cubic Y2O3 (space group Ia-3), vacancy of O next to a vacancy of Y, charge -3, on the Y site with 6 O at 2.28 Å, atom: Y with 5 O at 2.21 to 2.42 Å, 2.3 Å from the defect by r2SCAN ΔSCF (remark: such values missed their lab check, which had only other elements) => Y 3d binding energy shift with respect to the corresponding site in the pristine bulk -1.56 eV, ΔEB(Y 3d) relative to the perfect-crystal Y site average -1.59 eV, initial-state term of ΔEB(Y 3d) (defective minus perfect crystal, same site) -0.92 eV, final-state contribution to the Y 3d core-level shift relative to the same site in the perfect crystal -0.64 eV
w-aluminum nitride, Li_{Al}–Y_{Al} pair, charge -2, atom: Y with 5 N at 2.08 to 2.74 Å, part of the defect by PBEsol ΔSCF on r2SCAN geometries (remark: such values missed their lab check, which had only other elements) => ΔEB(Y 3d) relative to Y_Al (q = 0) -1.25 eV
zircon-type ZrSiO4, Y_{Zr}–H_{i} pair, charge 0, atom: Y with 8 O at 2.20 to 2.52 Å, part of the defect by r2SCAN ΔSCF (remark: such values missed their lab check, which had only other elements) => ΔEB(Y 3d) relative to Y_Zr (q = -1) 0.48 eV, Y 3d initial-state CLS vs. Y_Zr (q = -1) 0.47 eV, final-state screening term in ΔEB(Y 3d) relative to Y_Zr(q = -1) 0.01 eV
tetragonal tin monoxide, Y_{Sn}–V_{Sn} pair, charge -1, atom: Y with 5 O at 2.18 to 2.28 Å, part of the defect by r2SCAN ΔSCF (remark: such values missed their lab check, which had only other elements; less sure, as charge may have moved towards the hole) => ΔEB(Y 3d) relative to Y_Sn (q = +1) -0.74 eV, final-state screening term in ΔEB(Y 3d) relative to Y_Sn(q = +1) 0.26 eV